Simulation summary

At the r²SCAN level, MnRbCs2H6 (space group I4/mmm) shows a band centre from the Fermi level (filled shells, H 1s) of -3.89 eV.